At the HSE06 level, Hg_Hf in monoclinic HfO2 (total magnetization (μB): 1 for q = -3, 0 for q = -4, metastable minimum for q = -4) (remark: one charge is never the lowest (negative U); one vibration describes it poorly; the host also self-traps holes; such values missed their lab check) shows a full width at half maximum of the emission band at 0 K for hole capture at charge -4 of 0.44 eV.
At the r2SCAN level, the Pt_Si–Sn_Si complex in Si (net spin moment: 1 μB for charge +1, 0 μB for charge 0) (remark: the spin is unsure; such values missed their lab check) shows a free-to-bound emission linewidth at 0 K (electron capture in charge state +1) of 0.10 eV.
At the DD-r²SCAN level, Be_Si in quartz (SiO2) [P3221, no. 154] (net spin moment: 1 μB for charge +1, 0 μB for charge 0) (remark: the same atoms are lower as another defect; the spin is unsure; such values missed their lab check) shows a free-to-bound emission linewidth at 0 K (electron capture in charge state +1) of 0.75 eV.
According to DD-r²SCAN, N_Si in beta-Si3N4 [P63/m, no. 176] (net spin moment: 1 μB for charge -2, 0 μB for charge -3) (remark: such values missed their lab check) has a free-to-bound emission linewidth at 0 K (electron capture in charge state -2) of 0.51 eV and a full width at half maximum of the emission band at 0 K for hole capture at charge -3 of 0.68 eV.
According to DD-r²SCAN, the Sc_Ga–Vac_N complex in GaN (net spin moment: 0 μB for charge +1, 1 μB for charge 0) (remark: such values missed their lab check) has a full width at half maximum of the emission band at 0 K for hole capture at charge 0 of 0.39 eV.
At the HSE06 level, Cr_Si in zinc-blende SiGe (chemically ordered alloy, total spin moment of 2 μ_B in the 0 charge state and 3 μ_B in the -1 charge state) (remark: may be a broken-symmetry spin state; such values missed their lab check) shows a free-to-bound emission linewidth at 0 K (electron capture in charge state 0) of 0.09 eV and a full width at half maximum of the emission band at 0 K for hole capture at charge -1 of 0.10 eV.
At the HISS level, a substitutional Tc impurity at the Ga site in monoclinic InGaZnO4 (IGZO) [P2/m] (ordered cation arrangement, net magnetization 1 μB (q = +3), 2 μB (q = +2)) (remark: such values missed their lab check) shows a free-to-bound emission linewidth at 0 K (electron capture in charge state +3) of 0.53 eV.
At the DD-r²SCAN level, Co_Si in 4H-SiC [P63mc, no. 186] (at a hexagonal (h) Si lattice site, total spin moment 1 μB in the 0 charge state and 2 μB in the -1 charge state, a metastable rather than ground state in the -1 charge state) (remark: such values missed their lab check) shows a free-to-bound emission linewidth at 0 K (electron capture in charge state 0) of 0.39 eV and a full width at half maximum of the emission band at 0 K for hole capture at charge -1 of 0.36 eV.